Simulation summary

- Ag6PbSnGe6Si2P12 in Cm: HSE calculated electronic band gap 0.7 eV
- BaPbHf2(BO3)4 in P-1: HSE calculated electronic band gap 5.8 eV
- In3GaN4 in I-42m: HSE calculated electronic band gap 0.9 eV
- radium manganese oxide RaMnO3 in P63/mmc: HSE calculated electronic band gap 4.0 eV
- MnGeO4 in Pmn21: HSE calculated electronic band gap 2.1 eV
- Ba2SiO4 in I-43d: r²SCAN0 calculated electronic band gap 5.1 eV
- Sc2AsSe in R-3m: r²SCAN calculated electronic band gap 0.0 eV
- ordered Cd0.5Zn0.5As2 in P21/c: HSE calculated electronic band gap 1.0 eV
- magnesium cadmium phosphide MgCd2P2 in P-3m1: DD-r²SCANH with spin-orbit coupling calculated electronic band gap 1.1 eV
- Rb2BiTaO6 in Fm-3m: G0W0 with spin-orbit coupling calculated electronic band gap 2.2 eV
- Cu4Si2SeS5 in P1: r²SCAN calculated electronic band gap 1.4 eV
- barium gallate (BaGa2O4) in P21: r²SCAN calculated electronic band gap 3.8 eV